DFT results

DFT-PBEsol gives V$_7$Ga$_2$O$_6$ in C2/m, #12 (in the Ti$_7$Ga$_2$O$_6$ lattice) (remark: doubtful: the run may have ended in a false, metastable or unconverged electronic or spin state) a spin polarisation near the Fermi level of 13.42 % and a largest spin moment on one atom of 1.177 μB.